{"compound": "clean Cu(111) surface", "system": "reaction [C5H4N]* + Ru(EtCp)2 → EtCp* + [C5H4N]Ru(EtCp)* (Ru(EtCp)2 = bis(ethylcyclopentadienyl)ruthenium) at a full inhibitor layer of pyridine (bound by pyridine → C5H4N* + ½ H2; 4.7 per nm²), 1.48 nm² supercell, gas pressure 10 Pa", "method": "transition-state theory on r2SCAN+rVV10", "remark": "not checked against measurements; from a constrained structure, not a true saddle; the final products' energy is unknown; with estimated vibrations", "log10 of the net rate per site in s⁻¹, ignoring competing reactions (150 °C)": -74.3, "log10 of the net rate per site in s⁻¹, ignoring competing reactions (250 °C)": -60.2, "log10 of the net rate per site in s⁻¹, ignoring competing reactions (350 °C)": -50.6}
{"compound": "a-HfO2 with a surface OH coverage of 6.7 per nm²", "system": "reaction O-H* + HfCl4 → O-HfCl3* + HCl at a full inhibitor layer of 3-hexyne (bound by hexyne + H* → C6H11*; 2.5 per nm²), less one molecule per cell,, 1.19 nm² supercell, gas pressure 10 Pa", "method": "transition-state theory on r2SCAN+rVV10", "remark": "not checked against measurements; one patch of a glass that a learned potential made; with estimated vibrations", "log10 of the net rate per site in s⁻¹, ignoring competing reactions (150 °C)": 4.2, "log10 of the net rate per site in s⁻¹, ignoring competing reactions (250 °C)": 4.1, "log10 of the net rate per site in s⁻¹, ignoring competing reactions (350 °C)": 4.1}